| Formula | Symmetry | Functional | Result |
|---|---|---|---|
| Al2SnTe | No. 122 | r2SCAN+rVV10 | relative change in cell parameter a (%) for a relative volume change of 1% 0.34; percentage lattice strain Δc/c at 1% volume dilatation 0.33 |
| ScAlCO | No. 166 | DFT-r2SCAN | relative change in cell parameter a (%) for a relative volume change of 1% 0.33; percentage lattice strain Δc/c at 1% volume dilatation 0.35 |
| W3Se2S4 | No. 156 | r2SCAN+rVV10 | relative change in cell parameter a (%) for a relative volume change of 1% 0.10; percentage lattice strain Δc/c at 1% volume dilatation 0.80 |
| Sm2MgGe2 | No. 127 | DFT-r2SCAN | relative change in cell parameter a (%) for a relative volume change of 1% 0.37; percentage lattice strain Δc/c at 1% volume dilatation 0.26 |
| YPtAs | No. 194 | DFT-r2SCAN | relative change in cell parameter a (%) for a relative volume change of 1% 0.20; percentage lattice strain Δc/c at 1% volume dilatation 0.61 |
| Ruddlesden-Popper Sr3Fe2O6 | No. 139 | r2SCAN+U | relative change in cell parameter a (%) for a relative volume change of 1% 0.31; percentage lattice strain Δc/c at 1% volume dilatation 0.39 |
| Hf3B4 | No. 71 | DFT-r2SCAN | relative change in cell parameter a (%) for a relative volume change of 1% 0.29; relative change in lattice constant b (%) for a volume expansion of 1% 0.34; percentage lattice strain Δc/c at 1% volume dilatation 0.37 |
| inverse spinel NiGa2O4 | No. 91 | r2SCAN+U | relative change in cell parameter a (%) for a relative volume change of 1% 0.33; percentage lattice strain Δc/c at 1% volume dilatation 0.33 |